Calculated properties

Ag2CdSiS2Se2 in C2, Te substituting for Se, 1 in 8; mBEEF (remark: doubtful: it includes the strain energy of another functional's geometry); substitution energy E_sub 0.45 eV
HfTi3C2N2 in R-3m, neutral O interstitial, 32-atom cell; HSE12; N(E) within ~0.4 eV of EF 0.221 states/eV per atom
CsAgRuBr3Cl3 in P1; DFT (PBEsol); V/N 33.2 A^3/atom
FePdTe4 (iron palladium telluride) in #10; hybrid DFT (HSE06); calculated VBM–CBM gap 0.00 eV
CaBi2F8, (100) film, about 8 Å thick (on the ordered crystal's own axes), with Br for the outermost F; DFT (PBEsol); N(E) within ~0.2 eV of EF 0.281 states/eV per atom
In2FeCo9N3 in P-3m1; DFT (r2SCAN); N(E) within ~0.4 eV of EF 0.458 states/eV per atom; spin polarization P close to the Fermi level -60.73 %; max. atomic spin moment ms 3.304 μ_B; FeCo3N–InCo3N mixing energy (Pm-3m endmembers as reference) 2.468 meV atom⁻¹
Ruddlesden-Popper Ba2ZrO4 in I4/mmm, Lu substituting for Ba, 1 in 10; DFT (r2SCAN); substitution energy E_sub 1.29 eV
(100) NaBGeO4 surface in #82, thickness t = 7.2 Å; DFT (PBEsol); IP 5.05 eV